According to HSE06, a (1 0 0) slab of CuAg$_2$Mg [I4/mmm, No. 139] (10.0 Å thick layer) (remark: doubtful: it includes the strain energy of another functional's geometry) has a surface energy γ of 1.0 J/m^2.